Calculated properties

CdCl2 (space group R-3m), sheet, 1 layer
functional: PBE+D3(BJ)
remark: doubtful
directional harmonic mean hole mass ⟨1/m_h*⟩⁻¹: 1.114 m₀

2H-MoTe2 (space group P63/mmc), sheet, 1 layer
functional: DFT (LDA)
directional harmonic mean hole mass ⟨1/m_h*⟩⁻¹: 0.657 m₀

CdInAlO4 (space group R3m)
functional: DFT-PBE
directional harmonic mean hole mass ⟨1/m_h*⟩⁻¹: 2.786 m₀
polycrystalline shear modulus in the Voigt-Reuss-Hill approximation: 38.34 GPa
E_Hill: 106.0 GPa
C11: 203.9 GPa
C12: 109.7 GPa

AgAuAs2O6 (space group C2/c)
functional: PBE+D4
directional harmonic mean hole mass ⟨1/m_h*⟩⁻¹: 2.778 m₀

Ba3Zn3AsPTeO14 (space group P3)
functional: DFT-PBE
directional harmonic mean hole mass ⟨1/m_h*⟩⁻¹: 3.735 m₀
excess enthalpy over a mechanical mixture of P321 Ba3Zn3P2TeO14 and P321 Ba3Zn3As2TeO14: 0.939 meV/atom

Bi2Te2S (space group R3m), sheet, 1 layer
functional: DFT-PBEsol
directional harmonic mean hole mass ⟨1/m_h*⟩⁻¹: 0.645 m₀

HfZrGe2O8 (space group I-4)
functional: DFT-PBEsol
remark: doubtful
directional harmonic mean hole mass ⟨1/m_h*⟩⁻¹: 1.431 m₀

TlAlBr4 (space group C2/m)
functional: rev-vdW-DF2
remark: doubtful
directional harmonic mean hole mass ⟨1/m_h*⟩⁻¹: 1.199 m₀